Simulation summary

r2SCAN+rVV10 predicts that TlCdInBr₄ (P2₁/m) has a heat of formation of -0.88 eV atom⁻¹.

DFT (r2SCAN) gives ScNi₂In (P6₃/mmc) an imaginary part of the dielectric constant due to interband transitions at 0.5 eV of 39, an imaginary part of the dielectric constant due to interband transitions at 0.75 eV of 14, an imaginary part of the dielectric constant due to interband transitions at 1 eV of 14, an imaginary part of the dielectric constant due to interband transitions at 1.25 eV of 19, an imaginary part of the dielectric constant due to interband transitions at 1.5 eV of 20 and an imaginary part of the dielectric constant due to interband transitions at 2 eV of 16.

r2SCAN with spin–orbit coupling predicts that cadmium pyroniobate (Fd-3m) has a spin splitting of the valence band of 0.00 meV, a valence-band spin-splitting coefficient α of 0.00 eV Å, a conduction-band spin splitting Δ_c of 0.00 meV and a spin-splitting parameter α of the conduction band of 0.00 eV Å.

r2SCAN+rVV10 predicts that CsInS₂ (C2/c) has a nearest-neighbour In–S distance of 2.46 angstrom and a nearest-neighbour Cs–S distance of 3.50 angstrom.